Simulation summary

1. clinopyroxene manganese metagermanate: r2SCAN+U one-dimensional rms displacement of Mn atoms at 298 K 0.084 Å, one-dimensional rms displacement of Ge atoms at 298 K 0.068 Å, one-dimensional rms displacement of O atoms at 298 K 0.086 Å
2. zinc-blende cadmium selenide: r2SCAN+rVV10 average linear TEC at T = 100 K 0.0 ppm/K, average linear TEC at T = 200 K 2.3 ppm/K, average linear TEC at T = 300 K 2.9 ppm/K, average linear TEC at T = 400 K 3.1 ppm/K, average linear TEC at T = 500 K 3.2 ppm/K, average linear TEC at T = 700 K 3.3 ppm/K; vs experimental value: CdSe (P63mc): linear thermal expansion coefficient = 3.8 10⁻⁶/K (300 K)